Computed values

* Li7Mg2 in P-31m: DFT-r2SCAN D_calc 0.86 g cm⁻³, E_hull (compound itself excluded from the hull) 5 meV per atom, cohesive energy (E_coh) 1.63 eV per atom, density of states at the Fermi energy 0.41 per eV per atom
* VB2O4 in P21/c: r²SCAN+U+rVV10 D_calc 3.91 g cm⁻³, E_hull (compound itself excluded from the hull) 58 meV per atom